At the HISS level, near-interface O vacancy in GeO2/Ge(111) (interface 1, depth 1.4 Å into a-GeO2, 2 germanium neighbors) (remark: one site in one model; one charge is only metastable; not converged with the cell's size; the same calculation in HSE06 missed its lab check) shows a transition level above valence band of Ge (+2/+1) of -0.06 eV and a transition level above valence band of Ge (+1/0) of -1.43 eV.
At the r2SCAN level, dissolved Cd in Mo3Si (Pm-3n) (rich limits set by the pure elements or spontaneous vacancies, ignoring other compounds) (remark: this method missed its lab check; this route is in doubt) shows an equilibrium activation energy of diffusion by Mo vacancies, from its most stable site (Mo-rich) of 6.25 eV and an equilibrium activation energy of diffusion by Mo vacancies, from its most stable site (Si-rich) of 4.04 eV.
At the harmonic transition-state theory on optB88-vdW//rev-vdW-DF2 level, the reaction HCOOH* → COOH* + H* on Ru(0001) precovered with 2.9 tmm per nm² (1.02 nm² cell, tmm: trimethylenemethane) (remark: the same calculation in rev-vdW-DF2 missed its lab check on clean surfaces' barriers; the barrier may be far too high, as the top wasn't joined to the reactant; no saddle, as the path falls straight to the products) shows a log10 of the forward rate constant in s⁻¹ (200 °C) of 7.3, a log10 of the forward rate constant in s⁻¹ (300 °C) of 8.3, a log10 of the forward rate constant in s⁻¹ (400 °C) of 9.0 and a log10 of the backward rate constant in s⁻¹ (300 °C, per site at unit coverages) of 3.8.
According to r²SCAN-D4/SMD//B3LYP-D4 with no outer waters, the aqueous conversion of [Co(SO4)2(H2O)4]⁻ (octahedral, singlet, ligand bound by 2 sulfuryl O) to [Co(SO4)2(H2O)4]⁻ (octahedral, quintet, ligand bound by 2 sulfuryl O) (ligand, in any protonation state: sulfate) (remark: not checked against measurements) has a standard Gibbs energy change at 25 °C of 21.8 kJ/mol.
According to r²SCAN+rVV10//rev-vdW-DF2, SiH3N(CH3)2 adsorbed on Co/Si-terminated CoSi(100) precovered with 3.2 Me-amd per nm² (1.56 nm² cell, Me-amd: N,N'-dimethylacetamidinate) (remark: the same calculation in rev-vdW-DF2 missed its lab check on clean surfaces; it may split as it lands; an adsorbed state may be short-lived; the layer has a lower arrangement that the search missed; the slab's lower magnetic state isn't used; the clean surface's cell may differ in width) has a change in adsorption energy from the clean surface (positive if weaker) of 1.52 eV.
At the RPBE//rev-vdW-DF2 level, the reaction CH3OH* → CH3* + OH* on Mo(110) precovered with 8.9 Cl per nm² (1.12 nm² cell) (remark: not checked against measurements; the layer rearranges into a higher form than its reference, and a lower one may exist) shows a reaction energy (each species adsorbed separately) of 0.84 eV.
At the HSE06 level, an Al atom occupying a Hf lattice site paired with a Sc atom occupying a Hf lattice site (Al_Hf–Sc_Hf) in ordered Hf0.5Zr0.5O2 (Pc) (polar orthorhombic phase, Hf and Zr in alternate (001) planes, charge -1, spin 1/2, about C1 symmetry, nucleus: O with 1 Sc at 2.04 Å, 1 Zr at 2.11 Å and 1 Hf at 2.16 Å, 2.81 Å from the atom with the most spin) (remark: this charge is never the stable one) shows a principal ¹⁷O hyperfine value (smallest in size) of -1.82 MHz, a principal ¹⁷O hyperfine value (middle in size) of -1.96 MHz, a principal ¹⁷O hyperfine value (largest in size) of -20.0 MHz and a core-polarization part of the isotropic ¹⁷O hyperfine coupling of 4.95 MHz.
According to r2SCAN, an O atom (bonded to 3 Ga; 2.94 Å from the defect) at an O vacancy with one H 2.2 Å away (charge -1; as H on metal; the missing O was bonded to 2 Ga and 1 Zn; the metals nearest to the vacant site are Ga at 1.4 Å, Ga at 1.6 Å, Zn at 2.4 Å, Ga at 2.7 Å and Zn at 3.1 Å) in amorphous GaZnO_x (Ga/Zn = 5/1) (remark: such values missed their lab check; a learned potential made the glass; metals trap two of the electrons) has a quadrupole coupling C_Q of ¹⁷O of 5.78 MHz and a field-gradient asymmetry η of 0.31.
According to r2SCAN, a Ga atom (bonded to 4 O at 1.82 to 1.93 Å) in amorphous In-Ga oxide (In:Ga = 1:1) (defect-free, quenched sample 6) (remark: such values missed their lab check; a learned potential made the glass) has a quadrupole coupling C_Q of ⁷¹Ga of 19.0 MHz and a field-gradient asymmetry η of 0.31.
According to r²SCAN+rVV10, a loss peak (mostly the O-H stretch of OH bonded to Hf and two Zr) in the infrared difference spectrum (after less before, reacting groups only, field normal to the surface, 20 cm-1 line width) of the step O-H* + O-HfCl3* → (O)2HfCl2* + HCl (earlier: HfCl4 binds at O-H and loses Cl as HCl) on hydroxylated monoclinic ZrO2(-111) slab carrying 4.5 bridging OH groups per square nanometer (1.3 nm² per periodic cell) (remark: such values missed their lab check in r2SCAN+rVV10; the product may have lower forms) has a harmonic wavenumber of 3716 cm-1.
According to r2SCAN, a Re atom occupying a Hf lattice site (Re_Hf) in monoclinic HfO2 (P2_1/c) has a Bader charge of the Re atom (defect charge -4) of 0.66 e.
According to r²SCAN+rVV10//rev-vdW-DF2, bond scission in SiH2Br2* yielding SiHBr2* + H* on hexagonal MoSi2(10-11) terminated by Si atoms (remark: not checked against measurements; the surface itself rearranges; a bond is so stretched that an adsorbate may be little more than its pieces) has a reaction energy (each species adsorbed separately) of -1.30 eV.
According to HSE06, substitutional Ga paired with a Cr interstitial (Ga_Si–Cr_i) in Si (charge-state-specific ground-state geometry) has a change in formation energy at a hydrostatic volume change of -1.5% (charge +1, Fermi level at the valence band top) of 106 meV, a change in formation energy at a hydrostatic volume change of +1.5% (charge +1, Fermi level at the valence band top) of -103 meV, a change in formation energy at -2% biaxial strain in the (001) plane in the most favourable orientation (charge +1, Fermi level at the valence band top) of 184 meV, a change in formation energy at +2% biaxial strain in the (001) plane in the most favourable orientation (charge +1, Fermi level at the valence band top) of -76 meV, a change in formation energy at -1% strain under uniaxial stress along [110] in the most favourable orientation (charge +1, Fermi level at the valence band top) of 78 meV and a change in formation energy at +1% strain under uniaxial stress along [110] in the most favourable orientation (charge +1, Fermi level at the valence band top) of -22 meV.
According to r²SCAN+rVV10, the band of the O-H stretch of hydrogen-bonded OH bonded to Si (2 modes per cell) at the reacting site before the step Hf-O-H* + ZnEt2 → Hf-O-ZnEt* + C2H6 (earlier: HfCl4 binds at O-H and loses Cl as HCl, then H2O replaces the grafted group's Cl with OH, releasing HCl (three times)) on OH-terminated α-cristobalite SiO2(101) with 4.9 single Si-OH groups per nm² (1.6 nm² per periodic cell) (remark: such values missed their lab check in r2SCAN+rVV10) has a harmonic wavenumber of the band's lowest mode of 3331 cm-1, a harmonic wavenumber of the band's highest mode of 3359 cm-1, a harmonic wavenumber (as seen by a field normal to the surface) of 3355 cm-1 and a harmonic wavenumber (as seen by a field parallel to the surface) of 3336 cm-1.
According to r²SCAN ΔSCF on r²SCAN+rVV10 geometries, an O atom (bonded to C, and to Pd of the surface; accepting an H bond from O) of intact adsorbed hexafluoroacetylacetone (enol) on clean Pd(111) surface (adsorbate coverage of 0.95 per nm²) (remark: its lab check passed, but had no case like this) has a core-level O 1s binding energy (from the Fermi level, calibrated to one measured line) of 530.26 eV.
At the RPBE-D3(0) on r²SCAN+rVV10 geometries level, one O2 molecule on free-standing graphene with an N_4V_2 defect (a divacancy whose 4 rim atoms are N) (at the maximum of the minimum-energy path through the sheet) (remark: the gas bonds to the opening on its way, and may stay there; the molecule splits and forms again on the way; the molecule can also react with the sheet) shows a net spin moment of 2 μB.
At the HSE06 on r²SCAN geometries level, cubic BN (F-43m) with Si on 1.56% of the B sites (1.3×10²¹ cm⁻³) (periodic array of neutral dopants, at the undoped r2SCAN lattice, no spin-orbit coupling) (remark: not checked against measurements) shows a Fermi level above the conduction band edge of 0.494 eV.
According to CCSD(T)//ωB97X-D3(BJ), the gas-phase dissociation NbF4(NHMe) → NbF3(NHMe) + F (remark: not checked against measurements) has a bond dissociation energy at 0 K of 5.45 eV.
At the LDA level, (B, Gd) co-doped layered hexagonal AlN with 4.17% B and 4.17% Gd on the cation sites, layers held flat (unstressed, disorder represented by a single Al44B2Gd2N48 quasirandom cell) (remark: not checked against measurements) shows a lattice constant a of 3.271 Å and a lattice constant c of 4.215 Å.
According to r²SCAN+rVV10//rev-vdW-DF2, the reaction Ru(EtCp)2(g) + AlH3(N(CH3)3)(g) → RuAl(s) + 3/2 CH3CCH(g) + 23/4 C2H4(g) + HCN(g) (remark: this method missed its lab check, putting depositions too far uphill) has an electronic reaction energy of 6.41 eV, a reaction free energy with each gas at 1 bar (200 °C) of 0.89 eV, a reaction free energy with each gas at 1 bar (300 °C) of -0.18 eV and a reaction free energy with each gas at 1 bar (400 °C) of -1.24 eV.
At the optB88-vdW//rev-vdW-DF2 level, CH3CHC* → CH2CHC* + H* on Rh(100) (remark: the same calculation in rev-vdW-DF2 missed its lab check) shows an activation barrier from the adsorbed reactant of 0.61 eV.
At the HSE06-D3(BJ)//r²SCAN+rVV10 level, the ligand transfer F* + AlCl(CH3)2 → CH3* + AlFCl(CH3), which hands CH3 to a top Sc atom (originally bonded to 5 F; already with 2 CH3 in place of as many F) on ScF3(100) at its fivefold site (1.62 nm² cell) (remark: not checked against measurements; other bonds change too) shows a reaction energy (from the separated reactants to the adsorbed products, before desorption) of 0.25 eV.
According to LAK on r²SCAN geometries, an O atom (bonded to 3 In and 1 Zn; 2.69 Å from the defect) at an O vacancy (charge 0; the missing O was bonded to 2 In and 2 Zn; nearest metals In at 1.7 Å, In at 2.0 Å, Zn at 2.1 Å, Zn at 2.5 Å and In at 3.6 Å) in amorphous InZnO_x (In/Zn = 1/1) (remark: such values missed their lab check; a learned potential made the glass) has a quadrupole coupling C_Q of ¹⁷O of -1.65 MHz.
At the LAK ΔSCF on r²SCAN geometries level, an O atom (bonded to 2 Si at 1.64 to 1.66 Å with an angle of 123°; 2.8 Å from the defect's centre; 3.2 Å into the amorphous SiO2 from the electrode's outer plane) at N on O's site (1.5 Å outside the electrode's outer plane) in a stack of amorphous SiO2 film with Mo(110) top and bottom electrodes and 1.8 × 10¹⁴ cm⁻² of extra oxygen (remark: atoms' shifts narrowly missed their lab check; one small model of the interface; the stack has a lower, rebuilt form) shows a core-level O 1s binding-energy shift (relative to the same atom without the defect) of -0.30 eV.
At the LC-ωPBE-D3(BJ)/SMD//B3LYP-D4 with no outer waters level, the aqueous conversion of [Ce(C5H8NO2)(H2O)7]²⁺ (tricapped trigonal prismatic, doublet, ligand bound by 1 amine N and 1 carboxyl O) to [Ce(C5H8NO2)(H2O)7]²⁺ (square antiprismatic, doublet, ligand bound by 1 carboxyl O) (ligand, in any protonation state: L-prolinate) (remark: not checked against measurements) shows a standard Gibbs energy change at 25 °C of 6.8 kJ/mol.
At the r²SCAN ΔSCF level, an In atom (neighbours O at 2.10, 2.20, 2.23, 2.24 and 2.25 Å; H at 1.96 Å; nearest metal Zn at 3.08 Å; 1.96 Å from the defect) at an O vacancy with one H 4.4 Å away (charge -1; as H on metal; the missing O was bonded to 3 In; the metals nearest to the vacant site are In at 1.5 Å, In at 2.2 Å, Ga at 2.5 Å, In at 2.7 Å and In at 3.5 Å) in amorphous In-Ga-Zn oxide (In:Ga:Zn = 3:1:2) (remark: not checked against measurements; a learned potential made the glass; it may ionize in a larger cell; metals trap two of the electrons, and in HSE06 such forms are almost never as stable as charge +1; includes a lasting rearrangement of the glass; without the cell's charged background, about 0.2 eV higher per unit of positive charge) shows a core-level In 3d binding-energy shift (relative to its element's mean in the defect-free film) of -0.08 eV.
According to G0W0@ωB97X-D3(BJ)//ωB97X-D3(BJ), gaseous Ru(MeCp)(dmpd) (name: (2,4-dimethylpentadienyl)(methylcyclopentadienyl)ruthenium) (remark: not checked against measurements) has a binding energy of occupied level 19 (counted from the highest, with levels of like energy grouped) of 15.8 eV, a binding energy of occupied level 20 (counted from the highest, with levels of like energy grouped) of 16.8 eV, a binding energy of occupied level 21 (counted from the highest, with levels of like energy grouped) of 17.6 eV, a binding energy of occupied level 22 (counted from the highest, with levels of like energy grouped) of 18.0 eV, a binding energy of occupied level 23 (counted from the highest, with levels of like energy grouped) of 18.4 eV and a binding energy of occupied level 24 (counted from the highest, with levels of like energy grouped) of 21.5 eV.
According to ωB97M-V/SMD//B3LYP-D4, Si–O bond scission in Si(CH3)2(OH)–OSi(OH)3 (low-k SiCOH cluster model) by HF together with H3O⁺ in water (1 M pre-complexed etchant, +3 explicit H2O, direct reaction, no adduct formed) (remark: this method missed its lab check) has a gas-phase electronic part of the Gibbs energy barrier at 25 °C of 21.3 kJ/mol, a continuum solvation part of the Gibbs energy barrier at 25 °C of -12.5 kJ/mol and a thermal enthalpy part of the Gibbs energy barrier at 25 °C of 0.2 kJ/mol.
At the r²SCAN on r²SCAN+rVV10 geometries level, a C atom (in C4H13N2OTi; bonded to 3 H and N; one of 4 alike) of the adsorbed product of the step O-Ti(NMe2)3* + OH → O-Ti(NMe2)2(OH)* + NMe2 (earlier: Ti(NMe2)4 binds at O-H and loses NMe2 as HNMe2) on hydroxylated anatase TiO2(001) at a terminal OH coverage of 4.7 nm⁻² (adsorbate coverage of 0.78 per nm²) (remark: the real surface's full reconstruction is left out; the product may have lower forms) shows a Bader charge of C (ground state) of 0.34 e, a Bader charge of C (with the core hole, counting its charge) of -0.74 e, an adsorbate's gain of Bader electrons with the core hole (which overstates the charge transfer) of 0.10 and a range of the initial-state C 1s shifts over the like atoms (highest less lowest) of 0.08 eV.
At the LAK on r²SCAN geometries level, H-doped anatase TiO2 (I41/amd) with 3.12% of the O sites substituted (1.8×10²¹ cm⁻³) (neutral dopants arranged periodically, fixed undoped r2SCAN cell, without spin-orbit interaction) (remark: not checked against measurements; the Fermi level is uncertain) shows a Fermi level above the conduction band edge of 0.407 eV.
According to HSE06, Ga vacancy near the pseudomorphic Al0.25Ga0.75N/GaN(0001) interface (6.1 Å deep in Al0.25Ga0.75N, from interface 2 (N-polar (000-1) GaN against Al0.25Ga0.75N), 4-fold N coordinated) (remark: one site in one model) has a net spin moment (charge state 0) of 3 μB, a shortest distance across the vacancy, N-N (charge state 0) of 3.47 Å and a largest Hirshfeld spin of one atom, on N (charge state 0) of 0.62 μB.
According to r²SCAN+rVV10 on r²SCAN geometries, one impact of a neutral 15 eV Ar atom on single layer of WSe2 (normal incidence, aimed 0.1 Å from the highest atom (Se), path passing 0.10 Å from Se at the top and 1.81 Å from W 1.7 Å below the top, slab at 0 K, at peak force on the projectile) (remark: not checked against measurements; one trajectory, not a mean) has a potential energy (relative to the slab at rest and the projectile far away) of 10.30 eV.